Simulation summary

formula  symmetry  functional  remark  ΔEf [eV atom⁻¹]
ordered Mg0.4Zn0.6O  R3m, rhombohedral  rSCAN  doubtful: it includes the strain energy of another functional's geometry  -2.16
W3PtSi5  Imm2  PBEsol  doubtful: it includes the strain energy of another functional's geometry  -0.23